Calculated properties

[r2SCAN] rhombohedral NbW7 (R-3m), neutral Nb-site vacancy (VNb), 32-atom cell, Nb-rich growth conditions: energy of formation = 4.2 eV